| Compound | System | Method | Attractive force drawing Si back to the surface after 67.03 fs [eV/Å] | Attractive force drawing Si back to the surface after 84.95 fs [eV/Å] | Attractive force drawing Si back to the surface after 104.61 fs [eV/Å] | Attractive force drawing Si back to the surface after 130.42 fs [eV/Å] |
|---|---|---|---|---|---|---|
| bare C54-TiSi2(001) | recoil ejection of Si from the surface, kick 25° from the outward normal at a random open azimuth to the Si atom, which has 4 Si-Ti and 3 Si-Si bonds to the surface and is outermost, 1.57 nm² cell at 0 K, one trajectory after a recoil of 8.072 eV | r2SCAN molecular dynamics | 1.30 | 0.92 | 0.56 | 0.24 |